* splitting of surface-bound SiIN(CH$_3$)$_2$ into surface-bound SiN(CH$_3$)$_2$ and one iodine adatom on the silicon/titanium-terminated (131) face of C54 TiSi$_2$ (a-axis shortest, c-axis longest): RPBE//rev-vdW-DF2 (remark: a bond is so stretched that an adsorbate may be little more than its pieces) activation barrier from the adsorbed reactant 0.38 eV
* the reaction BH3* → BH2* + H* on Mo(110) precovered with 2.3 acac per nm², 1.75 nm² cell, acac: acetylacetonate: optB88-vdW//rev-vdW-DF2 (remark: the same calculation in rev-vdW-DF2 missed its lab check on clean surfaces' barriers; the layer has a lower arrangement that the search missed; the barrier may be too high, as the path starts above the reactants' lowest state) activation barrier from the adsorbed reactant 0.62 eV
* surface reaction SiI$_3$N(C(CH$_3$)(NCH$_3$))(CH$_3$)(ads) → SiI$_2$N(C(CH$_3$)(NCH$_3$))(CH$_3$)(ads) + I(ads) on CoSi$_2$(110) (Co/Si termination): RPBE//rev-vdW-DF2 (remark: a lower, chelated state may have been missed; the saddle has no imaginary mode on a rigid slab; DFT didn't follow the whole path; the reactant is unbound in this method, so this means little) activation barrier from the adsorbed reactant 0.08 eV
* reaction Zr(CH3O)* → Zr* + CH3O* on Al-terminated D023-ZrAl3(110): optB88-vdW//rev-vdW-DF2 (remark: the same calculation in rev-vdW-DF2 missed its lab check) activation barrier from the adsorbed reactant 1.37 eV
* AlH(N(CH$_3$)$_3$)* → Al(N(CH$_3$)$_3$)* + H* on Al-terminated NiAl(100): rev-vdW-DF2 (remark: this method missed its lab check) activation barrier from the adsorbed reactant 0.30 eV
* CH$_3$CH$_2$OH(a) → CH$_3$CH$_2$O(a) + H(a) on the Ru(0001) surface with a preadsorbed fluorine density of 11.8 atoms/nm², A = 1.02 nm²: rev-vdW-DF2 (remark: this method missed its lab check on clean surfaces' barriers) activation barrier from the adsorbed reactant 2.04 eV, reverse activation barrier from the separately adsorbed products 1.07 eV, energy of the transition state relative to the gas-phase reactant 0.48 eV, energy of the transition state less that on the clean surface, both relative to the gas 0.60 eV
* reaction Ru(dmbd)(CO)3* → Ru(CH3C(CH2)C(CH2)CH2)(CO)3* + H* on Al-terminated RuAl(100) precovered with 14.9 Al per nm², 1.61 nm² cell, dmbd: 2,3-dimethylbutadiene: RPBE//rev-vdW-DF2 (remark: the surface itself rearranges; an adsorbed state may be short-lived; the barrier may be far too high, as the path may not begin at the reactant's lowest pose; the layer is metastable; DFT didn't follow the whole path; the reactant is unbound in this method, so this means little) activation barrier from the adsorbed reactant 1.41 eV
* the reaction RhCl(CO)2* → Rh(CO)2* + Cl* on Si-terminated MnP-type RhSi(011) (axes b < a < c) precovered with 3.8 N(CH3)2 per nm², 1.58 nm² cell: r²SCAN+rVV10//rev-vdW-DF2 (remark: the same calculation in rev-vdW-DF2 missed its lab check on clean surfaces' barriers; the saddle has no imaginary mode on a rigid slab) activation barrier from the adsorbed reactant 0.33 eV, energy of the transition state relative to the gas-phase reactant -3.40 eV, energy of the transition state less that on the clean surface, both relative to the gas 0.21 eV
* the reaction CHCCHCH(O)CC* → CHCCHCHO* + C2* on Rh(100): RPBE//rev-vdW-DF2 (remark: the saddle has no imaginary mode on a rigid slab) activation barrier from the adsorbed reactant 0.81 eV
* reaction IrCp(CO)2* → IrCp(CO)* + CO* on Ir(211) precovered with 5.5 H per nm², A = 1.82 nm²: r²SCAN+rVV10//rev-vdW-DF2 (remark: the same calculation in rev-vdW-DF2 missed its lab check on clean surfaces' barriers; an adsorbate's ring lies on the surface, and has nearly left its metal) activation barrier from the adsorbed reactant 0.08 eV
* CH$_3$CH$_2$CH$_2$N(CH$_3$)CH$_3$(a) → CH$_3$CHCH$_2$N(CH$_3$)CH$_3$(a) + H(a) on the Al-terminated (10$\bar{1}$1) face of Ni$_2$Al$_3$: RPBE//rev-vdW-DF2 activation barrier from the adsorbed reactant 1.23 eV, energy of the transition state relative to the gas-phase reactant 1.05 eV
* reaction Hf(HN(CH3)2)CpN* → HfCpN* + HN(CH3)2* on Hf/N-terminated HfN(100): r²SCAN+rVV10//rev-vdW-DF2 (remark: the same calculation in rev-vdW-DF2 missed its lab check) activation barrier from the adsorbed reactant 0.39 eV
* reaction Ni(CH$_2$CHCH$_2$)$_2$* → Ni(CH$_2$CHCH$_2$)(CH$_2$CHCH)* + H* on Ni/Si-terminated NiSi(111) precovered with 2.6 H per nm², A = 1.16 nm²: r²SCAN+rVV10//rev-vdW-DF2 (remark: the same calculation in rev-vdW-DF2 missed its lab check on clean surfaces' barriers; the layer rearranges into a higher form than its reference, and a lower one may exist) activation barrier from the adsorbed reactant 0.82 eV, energy of the transition state relative to the gas-phase reactant -1.76 eV
* C$_2$H$_6$* → C$_2$H$_5$* + H* on Si-terminated HfSi(210) (b < c < a): optB88-vdW//rev-vdW-DF2 (remark: the same calculation in rev-vdW-DF2 missed its lab check) activation barrier from the adsorbed reactant 1.13 eV, energy of the transition state relative to the gas-phase reactant 0.68 eV
* the reaction SiH3CH3* → CH3* + SiH3* on Si-terminated tetragonal MoSi2(112) precovered with 16.9 Si per nm², 1.24 nm² cell: rev-vdW-DF2 (remark: this method missed its lab check on clean surfaces' barriers; the surface itself rearranges; the layer rearranges into a lower form than its reference; the layer has a lower arrangement that the search missed; counts from the reactant's rearranged layer; the top may be too high, as its layer is in a higher form than the reactant's) activation barrier from the adsorbed reactant 1.46 eV
* reaction Al(C2H5)3* → Al(C2H5)2* + C2H5* on Al-terminated γ-TiAl(110) precovered with 6.6 I per nm², A = 1.37 nm²: r²SCAN+rVV10//rev-vdW-DF2 (remark: the same calculation in rev-vdW-DF2 missed its lab check on clean surfaces' barriers; the surface itself rearranges; may include a further rebuilding of the surface; only an estimate, as no saddle converged; the slab's lower magnetic state isn't used) activation barrier from the adsorbed reactant 1.49 eV, energy of the transition state relative to the gas-phase reactant 0.72 eV
* SiIOH* → OH* + SiI* on Si-terminated Mo$_5$Si$_3$(110): r²SCAN+rVV10//rev-vdW-DF2 (remark: the same calculation in rev-vdW-DF2 missed its lab check; the barrier may be too low, as DFT didn't follow the whole path) activation barrier from the adsorbed reactant 0.89 eV
* SiCl$_2$F* dissociation to SiCl$_2$* + F* on the Ti$_5$Si$_3$(0001) surface exposing both Si and Ti: optB88-vdW//rev-vdW-DF2 (remark: the same calculation in rev-vdW-DF2 missed its lab check; the program warned about an electronic state; the barrier may be too low, as DFT didn't follow the whole path) activation barrier from the adsorbed reactant 0.69 eV
* reaction Si3H8* → SiH3SiH2* + SiH3* on Ru/Si-terminated CsCl-type RuSi(110) precovered with 2.1 tmm per nm², 0.97 nm² cell, tmm: trimethylenemethane: rev-vdW-DF2 (remark: this method missed its lab check on clean surfaces' barriers; an adsorbate has partly split; it may split as it lands; the barrier may be far too high, as the path may not begin at the reactant's lowest pose; the layer rearranges into a higher form than its reference, and a lower one may exist) activation barrier from the adsorbed reactant 2.04 eV
* reaction Al(dmap)Cl2* → AlCl2* + dmap* on Al/Cu-terminated η2-CuAl(001) (axes b < c < a), dmap: 1-dimethylamino-2-propoxide: RPBE//rev-vdW-DF2 (remark: the surface itself rearranges; DFT didn't follow the whole path) activation barrier from the adsorbed reactant 0.91 eV, energy of the transition state relative to the gas-phase reactant 0.50 eV
* reaction Cu(P(CH3)3)(acac)* → Cu(acac)* + P(CH3)3* on Al-terminated θ-CuAl2(001) precovered with 15.9 Al per nm², 1.83 nm² cell, acac: acetylacetonate: optB88-vdW//rev-vdW-DF2 (remark: the same calculation in rev-vdW-DF2 missed its lab check on clean surfaces' barriers; an adsorbed state may be short-lived) activation barrier from the adsorbed reactant 0.38 eV
* the reaction TaF5* → TaF4* + F* on Al-terminated Al3Ta(110) precovered with 5.0 C2H5 per nm², 1.4 nm² cell: RPBE//rev-vdW-DF2 (remark: the layer rearranges into a higher form than its reference, and a lower one may exist; the reactant is unbound in this method, so this means little) activation barrier from the adsorbed reactant 0.18 eV
* elementary step ScI$_3$* → ScI$_2$* + I* on Al$_3$Sc(111) (Al/Sc termination, C$_2$H$_5$ precoverage 5.2 nm⁻²), A = 1.16 nm²: RPBE//rev-vdW-DF2 (remark: the layer rearranges into a higher form than its reference, and a lower one may exist; getting through the layer probably has a higher barrier; only an estimate, as no saddle converged) activation barrier from the adsorbed reactant 2.28 eV, energy of the transition state relative to the gas-phase reactant 2.06 eV
* bond scission in Ta(NH$_2$)Br$_5$* to give TaBr$_5$* and NH$_2$* on the N-terminated ε-TaN(10$\bar{1}$1) slab: optB88-vdW//rev-vdW-DF2 (remark: the same calculation in rev-vdW-DF2 missed its lab check; the path may rise further; only an estimate, as no saddle converged; a reactant or product has no intact minimum; further bonds break past the saddle) activation barrier from the adsorbed reactant 0.42 eV
* elementary step SiCl$_4$* → SiCl$_3$* + Cl* on CoSi(100) (Co/Si termination, CH$_2$CHCH$_2$ precoverage 3.4 nm⁻²), A = 1.17 nm²: r²SCAN+rVV10//rev-vdW-DF2 (remark: the same calculation in rev-vdW-DF2 missed its lab check on clean surfaces' barriers; the energy of spin polarization is rev-vdW-DF2's; the layer rearranges into a higher form than its reference, and a lower one may exist; the slab's lower magnetic state isn't used) activation barrier from the adsorbed reactant 1.20 eV, energy of the transition state relative to the gas-phase reactant 0.76 eV
* the reaction Si3H8* → SiH3SiH2SiH2* + H* on Si-terminated TaSi2(10-12) precovered with 11.8 Si per nm², 1.53 nm² cell: rev-vdW-DF2 (remark: this method missed its lab check on clean surfaces' barriers) activation barrier from the adsorbed reactant 0.51 eV, reverse activation barrier from the separately adsorbed products 1.67 eV, energy of the transition state relative to the gas-phase reactant -0.15 eV
* reaction SiO* → O* + Si* on Si-terminated Mo3Si(110) precovered with 11.8 O per nm², A = 1.35 nm²: optB88-vdW//rev-vdW-DF2 (remark: the same calculation in rev-vdW-DF2 missed its lab check on clean surfaces' barriers; the surface itself rearranges; the layer rearranges into a higher form than its reference, and a lower one may exist; the layer has a lower arrangement that the search missed; the barrier may be too high, as the path starts above the reactants' lowest state; the saddle has no imaginary mode on a rigid slab) activation barrier from the adsorbed reactant 1.43 eV